Calculated properties

* Pt4SeS7 (P3m1), sheet, 2 layers: LDA (remark: doubtful) valence band maximum below the vacuum level 5.8 eV
* Bi1 Sb3 Se1 Te5 (Cm): PBE+D3(BJ) unit-cell parameter a 7.382 Å, b-axis lattice constant 4.262 Å, unit-cell edge length c 19.88 Å
* Mo3 Re1 S8 (Imm2), neutral Re-on-Mo antisite defect (Re_Mo) (site 1 of 2), 24-atom cell: optB88-vdW (remark: doubtful) N(E) within ~0.4 eV of EF 0.370 states/eV per atom
* Li2ZrRh4Bi (R-3m): LAK N(E) within ~0.4 eV of EF 0.309 states/eV per atom